Computed values

LC-ωPBE-D3(BJ)/SMD//B3LYP-D4 with no outer waters predicts that the aqueous equilibrium [Hg(H2O)6]²⁺ + NO3⁻ ⇌ [Hg(NO3)(H2O)5]⁺ + H2O (ligand, in any protonation state: nitrate) (remark: the same calculation in ωB97M-V/SMD missed its lab check; the method's mean absolute error on like measurements is 8.8 log units) has a log10 of the binding constant at 25 °C of 0.8. DD-r²SCAN predicts that a vacancy of Ge next to a vacancy of O in rutile GeO2 (space group P42/mnm) (in its lowest form at each charge) (remark: not checked against measurements) has a relaxation volume (charge -1, Fermi level at the valence band top) of 5.1 Å³ and a relaxation volume (charge -1, Fermi level at the conduction band bottom) of -3.2 Å³. PBE0-D3(BJ)//ωB97X-D3(BJ) predicts that the product complex of the vapor-phase ligand redistribution TiI4 + AlCl3 → TiClI3 + AlCl2I (singlet state) (remark: not checked against measurements) has an enthalpy at 298 K relative to the separated reactants of -60.5 kJ/mol. r2SCAN predicts that an O atom (bonded to 1 Ga and 2 Zn at 1.81 to 1.96 Å) in amorphous ternary oxide containing gallium and zinc in a mole ratio of 1 to 5 (melt-quench model no. 1, without defects) (remark: such values missed their lab check; a learned potential made the glass; the sign means little, as η is near 1) has a quadrupole coupling C_Q of ¹⁷O of -4.61 MHz and a field-gradient asymmetry η of 0.93. HSE06-D3(BJ)//r²SCAN+rVV10 gives the etch step (*O)2TiF2 + HCl(g) → (*O)TiClF2 + *OH (HCl breaking the Ti-O back bond; once the site has reacted with 1 HF; Ti in place of the reacting Si atom; the site also has a dative bond to *OH) on (101)-oriented α-cristobalite SiO2 with 4.9 single surface silanol groups per square nanometer (simulation box with 1.63 nm² in-plane area) (remark: not checked against measurements) an adsorption energy before reaction (negative if bound) of -0.34 eV and a reaction energy (from the separated reactants to the product) of -0.04 eV. PBE0-D3(BJ) gives gaseous SnF4(NHMe2) a shortest Sn-F distance (centre to ligand) of 1.897 Å, a longest Sn-F distance (centre to ligand) of 1.916 Å, a Sn-N distance (centre to ligand) of 2.250 Å, an intrinsic atomic orbital charge on the central Sn of 2.11 e and a Bader charge on the central Sn of 2.69 e. HSE06 gives Mo on Al's site in a stack of amorphous Al2O3 between Mo(110) electrodes with 6.2 more O per nm² (at interface 1, 1.9 Å from the electrode's outer plane, bonded to 5 O, 8.9×10¹³ per cm²) (remark: one site in one model; includes another atom's leaving its site; includes a wider rearrangement of the stack; a hybrid's energy for a metal is a doubtful reference; not checked against measurements) a formation energy at the electrode's Fermi level (against bcc Mo and fcc Al) of 2.51 eV. HSE06 ΔSCF on r²SCAN geometries gives the vacancy–H complex (V(Ga)–H(i)) in hexagonal gallium nitride (charge -2, atom: N with 1 H at 1.04 Å and 3 Ga at 1.94 to 1.95 Å, 1.0 Å from the defect) (remark: such values missed their lab check) a core-level N 1s binding-energy shift (relative to the perfect crystal) of -0.12 eV. RPBE-D3//r²SCAN+rVV10 predicts that the SiH4/NiO(100) adsorption system with a bare substrate (adsorbed as the whole molecule, 0.73 per square nanometre) (remark: not checked against measurements; no Hubbard U) has an adsorption energy (negative if bound) of -0.66 eV. r2SCAN gives an O atom (bonded to 1 Ga and 2 Zn; 2.43 Å from the defect) at an O vacancy holding one H (charge -1; as H on metal; the missing O was bonded to 1 In, 1 Ga and 2 Zn; nearest metals Zn at 1.9 Å, Ga at 1.9 Å, In at 2.2 Å, Zn at 2.3 Å and Zn at 3.4 Å) in amorphous In-Ga-Zn oxide (In:Ga:Zn = 5:1:6) (remark: not checked against measurements; a learned potential made the glass; it may ionize in a larger cell; metals trap two of the electrons, and in HSE06 such forms are almost never as stable as charge +1; without the cell's charged background, about 0.2 eV higher per unit of positive charge; with the core hole its sign may differ) an initial-state O 1s binding-energy shift (relative to its element's mean in the defect-free film) of -0.12 eV and an initial-state O 1s binding-energy shift (relative to the same atom without the defect) of 0.09 eV. LDA predicts that antipolar orthorhombic HfO2 (Pbca) with 3.12% of the cations replaced by Ta and 1.56% of the anions by N (σ = 0, single SQS configuration, Hf31TaO63N) (remark: not checked against measurements) has an energy relative to the polar Pca21 phase of -17.9 meV per formula unit. PBEsol ΔSCF on r²SCAN+rVV10 geometries predicts that an O atom (in ClMoO2; bonded to Mo, and to Hf of the surface) of the adsorbed product of the step N-H* + MoO2Cl2 → N-MoO2Cl* + HCl on aminated (001) surface of monoclinic HfO2 with 3.8 bridging NH2 and 3.8 bridging OH groups per nm² (coverage 0.95 × 10¹⁴ cm⁻²) (remark: not checked against measurements; the surface is metastable, as it has a lower form; the product may have lower forms) has a core-level O 1s binding-energy shift (relative to O bonded to Mo in gaseous MoO2Cl2) of -3.60 eV. r²SCAN + Boltzmann transport with a constant mean free path gives L12 TaRh3 (structure optimized with r2SCAN) (remark: not checked against measurements) a transverse orbital magnetoresistance Δρ/ρ (averaged over three axes, with field times mean free path at 100 T nm) of 0.32 %, a transverse orbital magnetoresistance Δρ/ρ (averaged over three axes, with field times mean free path at 1000 T nm) of 21 %, a longitudinal orbital magnetoresistance Δρ/ρ (averaged over three axes, with field times mean free path at 100 T nm) of 0.059 % and a longitudinal orbital magnetoresistance Δρ/ρ (averaged over three axes, with field times mean free path at 1000 T nm) of 1.2 %. B2GP-PLYP-D3(BJ)//ωB97X-D3(BJ) gives gaseous HfCl4(NHMe2) (name: tetrachloro(dimethylamine)hafnium) (remark: not checked against measurements) a vertical ionization energy of 10.83 eV, an adiabatic ionization energy (the cation is in loosely held pieces) of 9.00 eV, a vertical electron affinity of 0.13 eV, an adiabatic electron affinity of 0.62 eV and an anion vertical detachment energy of 1.41 eV. transition-state theory on ωB97M-V//r²SCAN+rVV10 gives Mo(CO)6 adsorbed on a full inhibitor layer of benzotriazole (bound by benzotriazole + OH* → C6H4N3* + H2O; 3.6 per nm²), less one molecule per cell, on amorphous Al2O3 with 7.2×10¹⁴ OH/cm² (1.11 nm² of surface per supercell) (remark: not checked against measurements; one patch of a glass that a learned potential made; the slab has a lower form; with estimated vibrations) a Arrhenius activation energy of molecular desorption (250 °C) of 0.66 eV, a log10 of the rate constant of molecular desorption in s⁻¹ (150 °C) of 8.6, a log10 of the rate constant of molecular desorption in s⁻¹ (250 °C) of 10.1 and a log10 of the rate constant of molecular desorption in s⁻¹ (350 °C) of 11.1. r²SCAN+rVV10 gives an unsupported 5-cation-layer (111) slab cleaved from ferroelectric o-ZrO2 (Pca21) (P ∥ c, 4 × (O → 2 F) per face, 46 Å² cell) (remark: not checked against measurements) a spacing between cation layers 1 and 2 (counted from the polarization's positive face) of 3.078 Å, a spacing between cation layers 2 and 3 (counted from the polarization's positive face) of 2.985 Å, a spacing between cation layers 3 and 4 (counted from the polarization's positive face) of 2.987 Å and a spacing between cation layers 4 and 5 (counted from the polarization's positive face) of 3.249 Å.